DFT results

ordered TiS0.5Se1.5, isolated sheet
functional: PBEsol
density of states within about 0.2 eV of the Fermi energy: 0.243 states/eV per atom

MnCoB4 (space group Pmm2), +2.4% biaxial strain in the (001) plane, other dimensions held
functional: PBE
density of states within about 0.2 eV of the Fermi energy: 0.272 states/eV per atom

titanium monosilicide (TiSi) (space group Cmmm), +1.5% uniaxial strain along [001]
functional: PBE
density of states within about 0.2 eV of the Fermi energy: 0.585 states/eV per atom
total energy per atom referenced to zero strain: 1.537 meV/atom
σ (uniaxial, tension positive): 2.170 GPa

TiVO4 (space group Cmmm)
functional: PBE
density of states within about 0.2 eV of the Fermi energy: 0.483 states/eV per atom
spin polarization around the Fermi energy: 99.63 %
max. atomic spin moment ms: 0.770 μ_B

rutile-type palladium(II) fluoride
functional: PBEsol
density of states within about 0.2 eV of the Fermi energy: 0.764 states/eV per atom

Th2Ag (space group I4/mcm)
functional: PBEsol
remark: doubtful
density of states within about 0.2 eV of the Fermi energy: 1.239 states/eV per atom

HfNbTi2Si4 (space group Pmmm)
functional: PBE
density of states within about 0.2 eV of the Fermi energy: 0.565 states/eV per atom

HgGeO3 (space group R32)
functional: WC
remark: doubtful
density of states within about 0.2 eV of the Fermi energy: 0.039 states/eV per atom

MnNi2O3 (space group P-3m1)
functional: LDA
density of states within about 0.2 eV of the Fermi energy: 0.935 states/eV per atom
spin polarization around the Fermi energy: -22.94 %
max. atomic spin moment ms: 3.930 μ_B

NbPBr (space group P-6m2)
functional: PBE+rVV10L
remark: doubtful
density of states within about 0.2 eV of the Fermi energy: 0.398 states/eV per atom

ordered Hf0.5Ti0.5GeSi (space group F222), +2.4% biaxial strain in the (001) plane
functional: r2SCAN
density of states within about 0.2 eV of the Fermi energy: 0.326 states/eV per atom
total energy per atom referenced to zero strain: 13.10 meV/atom
average in-plane normal stress (+ tensile, − compressive): 5.202 GPa

CaLaTi2O6 (space group Fm-3m), on the lattice of CaLaRu2O6
functional: BLYP
density of states within about 0.2 eV of the Fermi energy: 0.279 states/eV per atom